First-principles data

r²SCAN run on Sc2Ir2B (space group I4/mmm, #139) finished: average volume per atom = 15.1 Å³/atom
r²SCAN+rVV10 run on WNi3P5 (space group Imm2) finished: average volume per atom = 13.7 Å³/atom